Computed values

- Ra2LuIrO6 (Fm-3m, No. 225): DFT (r2SCAN) net magnetization 0.20 Bohr magnetons per atom
- Y2ScZn3 (P-3m1, No. 164): DFT (r2SCAN) elastic stiffness C11 134 GPa, elastic stiffness C12 43.8 GPa, elastic stiffness C13 33.8 GPa, elastic stiffness C33 141 GPa, elastic stiffness C44 36.0 GPa, elastic stiffness C14 12.7 GPa
- HfPd8Sn2 (C2/m, No. 12): DFT (r2SCAN) ⟨q_Bader⟩(Hf) 1.86 e, ⟨q_Bader⟩(Pd) -0.42 e, ⟨q_Bader⟩(Sn) 0.76 e
- Cs2NaAcCl6 (P21/c, No. 14): r2SCAN+rVV10 V_zz at the Cs nucleus 3.02 ×10²¹ V/m², asymmetry parameter η of the Cs EFG tensor 0.67, unsigned quadrupole coupling constant (QCC) of Cs 0.250 MHz, highest Cs NQR frequency 0.051 MHz, V_zz at the Na nucleus 0.052 ×10²¹ V/m², asymmetry parameter η of the Na EFG tensor 0.69
- MgV2Br6 (C2/m, No. 12): r2SCAN+U+rVV10 ⟨q_Bader⟩(Mg) 1.71 e, ⟨q_Bader⟩(V) 1.34 e, ⟨q_Bader⟩(Br) -0.73 e
- Ti3Nb2In (P4/mmm, No. 123): DFT (r2SCAN) average volume per atom 18.3 A^3/atom
- LaNi2Cu10 (Fmmm): DFT (r2SCAN) formation enthalpy -0.06 eV per atom
- C13H17ClN2O (P-1): r2SCAN+rVV10 shear modulus 6.8 GPa, modulus of elasticity in tension 17.4 GPa, Poisson's ratio 0.28, ρ 1.39 g/cm3, bulk modulus B 12.7 GPa, universal anisotropy factor A_U 2.0
- U2Ti3Si4 (P21/c, No. 14): DFT (r2SCAN) ⟨q_Bader⟩(U) 1.10 e, ⟨q_Bader⟩(Ti) 1.20 e, ⟨q_Bader⟩(Si) -1.46 e
- In8Ga2Bi (C2/m, No. 12): DFT (r2SCAN) unsigned quadrupole coupling constant (QCC) of Bi 127 MHz, highest Bi NQR frequency 19.8 MHz
- YTiCo11 (Imm2, No. 44): DFT (r2SCAN) mean Bader basin volume V_Bader of Y 13.9 Å3, mean Bader basin volume V_Bader of Ti 9.6 Å3, mean Bader basin volume V_Bader of Co 12.5 Å3
- Sn5S2Br6 (C2/m): r2SCAN+rVV10 nearest-neighbour Sn–S distance 2.63 Å, nearest-neighbour Sn–Br distance 2.95 Å
- K4ScPu3S8 (R-3m, No. 166): r2SCAN+rVV10 ⟨q_Bader⟩(K) 0.80 e, ⟨q_Bader⟩(Sc) 1.90 e, ⟨q_Bader⟩(Pu) 1.81 e, ⟨q_Bader⟩(S) -1.32 e
- Pu3Cl7F (Cm, No. 8): hybrid DFT (HSE06) theoretical E_g 0.14 eV
- RhAsP (P21): DFT (r2SCAN) effective electron mass at 6° to the a* axis 1.0 m_e, electron mass 6° off the c-axis 2.3 m_e, electron effective mass along [010] 2.4 m_e
- gadolinium(III) iodate (Gd(IO3)3) (P21/c, No. 14): DFT (r2SCAN) magnetization 0.41 T